Computed values

formula	symmetry	system	method	remark	result
D022 HfAl3	I4/mmm, tetragonal	D0_22 structure	LAK	not checked against measurements	ballistic conductance per area (across the (001) plane) 0.474 ×10¹⁵ S/m²; ballistic conductance per area (across the (100) plane) 0.521 ×10¹⁵ S/m²; ballistic conductance per area (across the (110) plane) 0.467 ×10¹⁵ S/m²; ballistic conductance per area (across the (101) plane) 0.516 ×10¹⁵ S/m²; ballistic conductance per area (across the (111) plane) 0.476 ×10¹⁵ S/m²; ballistic conductance per area (mean over all planes) 0.495 ×10¹⁵ S/m²
bcc Mo(110) roughened by 0.5 monolayer of its own atoms on random lattice sites	-	2-sample average, 112 Å² lateral cell	PBEsol + Boltzmann transport	the same calculation in r2SCAN missed its lab check	diffuseness 1 - p of electron scattering (share of drift momentum lost, 0 if specular) 0.789; added resistivity times thickness per surface of a thick film (averaged over current directions) 8.09 μΩ cm nm; added resistivity times thickness per surface of a thick film (current along [001]) 9.49 μΩ cm nm; added resistivity times thickness per surface of a thick film (current along [1-10]) 6.67 μΩ cm nm
substitutional nitrogen impurity (N_O) in amorphous In-Ga-Zn-O of composition In:Ga:Zn = 1:4:1	-	O site, first coordination shell in the undefected structure: 2 Ga (1.87, 2.10 Å) + 1 In (2.18 Å)	HSE06 hybrid DFT	a learned potential made the glass; not checked against measurements, and a related check on crystals missed; the RPA puts such levels lower in energy; one site in one model	transition level below conduction band (+1/-1) 0.95 eV
Ir(111), with a quarter layer of O in fcc hollows (2×2)	-	O atom (bonded to C) of intact adsorbed COS, coverage 0.98 per nm²	r2SCAN+rVV10	at best metastable, as a reacted form is lower	bond length O-C 1.19 Å; height above the adsorbate-free surface's top heavy atom 1.8 Å
third intermediate in the aqueous cleavage of the Si-O bond of SiF3-OSi(OSiH3)3 (a cluster model of SiO2) by acid hydrolysis with H3O⁺	-	3 further explicit waters, etchant at 1 mol/L, associative path; at this point: adduct	B3LYP-D4/C-PCM	-	Si-O distance (bond to the leaving group) 1.842 Å
amorphous Al2O3 surface with an OH density of 7.2 nm⁻²	-	isopropoxodimethylaluminium adsorbed on a full inhibitor layer of (dimethylamino)trimethylsilane (bound by SiMe3(NMe2) + H* → SiC3H9* + C2H7N; 2.7 per nm²), less one molecule per cell,, cell footprint 1.11 nm²	optB88-vdW//r2SCAN+rVV10	not checked against measurements; one patch of a glass that a learned potential made; the slab has a lower form	molecular adsorption energy (negative if bound) -2.53 eV
amorphous Al2SiO5	-	one H2 molecule	r2SCAN+rVV10	not checked against measurements; a learned potential made the glass	barrier to permeation (highest point of the easiest path through the glass, relative to the free gas, median over 5 cells) 1.28 eV; barrier to permeation with zero-point energy (highest point of the easiest path through the glass, relative to the free gas, median over 5 cells) 1.44 eV
gaseous InMe2(OiPr)	-	name: isopropoxodimethylindium	ωB97M-V without VV10//ωB97X-D3(BJ)	-	dipole moment 2.23 D